{"formula": "GaSc₅N₆", "sg": "Pmmm", "xc": "GGA-PBEsol", "ΔHf [eV per atom]": -1.74}